Ir (Fm-3m), free-standing 2.32 nm thick (110) film, 17 atomic layers, 300 K, current along [001] by PBEsol + non-self-consistent spin-orbit coupling on rescaled r²SCAN geometries (remark: not checked against measurements) -> width-normalised Sharvin conductance GSh/W 31.3 G₀/nm, ballistic Landauer conductance per cross-sectional area G/A 1.05 ×10¹⁵ S/m², ballistic conductance per unit area relative to bulk 0.541, (σ/τ)/(σ/τ)_bulk at equal constant τ 0.281